Computed values

Task: estimate the DD-PBE0 result for Fe-site Sn in FeLiO8W2 [C2/c, monoclinic] (substitution level 1/4) (remark: not the ground state).
Answer: theoretical width of the largest electronic gap close to EF 2.218 eV, theoretical energy gap between occupied and unoccupied states 0.000 eV, total spin magnetic moment of the cell 14 Bohr magnetons and highest spin moment of any atom 3.988 Bohr magnetons